Computed values

When HfMo3N4 [Pm-3m] is calculated with PET-OMat-S (machine-learned potential), the lowest optical phonon at the zone centre (negative if imaginary) is -341.5 cm⁻¹. We ran EAM (force field) on L1₂-ordered Pd3Ag (-0.75% biaxial strain in the (001) plane) and found that its volume is 15.1 Å³ per atom. When Mg2In2O5 [R3m] (-1.5% uniaxial strain along [0001]) is calculated with r2SCAN, the volume is 12.8 Å³ per atom. When ordered Cd0.5Zn0.5S [I-42d] (on the lattice of MgZnS2) is calculated with HSE12s, the calculated smallest direct gap is 2.923 eV. When Mo7Ir [I4/mmm] is calculated with LDA, the density of states within about 0.2 eV of the Fermi level is 1.018 states/eV per atom. We ran LDA on WZnAl2 [Fmmm] and found that its calculated band gap is 0.00 eV. We ran r2SCAN on TaW3Mo4 [Pmm2] and found that its resistivity at 300 K is 18.8 μΩ cm. When Al6AsN5 [P31m] is calculated with PET-OMat-S+D3(BJ) (machine-learned potential), the transverse speed of sound in a polycrystal is 5.097 km/s and the elastic Debye temperature is 739.3 K.